First-principles data

With r²SCAN+rVV10, we obtain for melt-quenched amorphous Si0.82B0.18O1.91 (remark: a learned potential made the glass) a material density of 2.126 g cm⁻³, a Young's modulus of 55.8 GPa, an average cation coordination of 3.81, an average bond distance of 1.583 Å and an energy of formation ΔEf of -2.90 eV/atom.
Calculations on melt-quenched amorphous Sb0.47Te0.4Se0.13 with r²SCAN with HSE06's shift (remark: a learned potential made the glass; this method failed a lab check: Tauc gap, between like materials) yield a calculated optical band gap (Tauc) of 0.571 eV.